At the RPA@r2SCAN level, hexagonal SiS$_2$ [P6$_3$/mmc, hexagonal] shows a ΔH$_f$ of -0.28 eV per atom. Experimentally, SiS2 (Ibam) has a formation enthalpy of -250.6 kJ/mol (298 K).
At the PBEsol level, orthorhombic ordered Cd$_{0.5}$Hg$_{0.5}$S [Pna2$_1$, orthorhombic] ((001) in-plane biaxial strain of -0.75%) shows a calculated VBM–CBM gap of 0.27 eV.
According to BEEF-vdW, triclinic C$_8$H$_8$OSe$_2$ [P$\bar{1}$, triclinic] (at a pressure of 0.5 GPa) (remark: doubtful) has an electron effective mass m* of 5.62 m₀.
At the HSE06+D3 level, AlInS3 [R3m] shows a mass per unit volume of 3.661 g/cm^3, a mean nearest-neighbour distance of 2.402 angstrom, a cell length a of 3.674 angstrom, a lattice constant c of 27.71 angstrom and a mean first-shell distance at the S site of 2.455 angstrom.